First-principles data

Calculations on the band of the Si-O stretch of OH bonded to Si (one mode per cell) at the reacting site after the step O-H* + SiMe3Cl → O-SiMe2Cl* + CH4 on a-SiO2 surface at a coverage of 4.1 OH/nm² (A_cell = 1.5 nm²) with DFT-PBEsol (remark: not checked against measurements; one small patch, and a learned potential made the glass; the product may have lower forms; less sure, as it couples to atoms that were held) yield an infrared intensity (per cell, field normal to the surface) of 45 km/mol.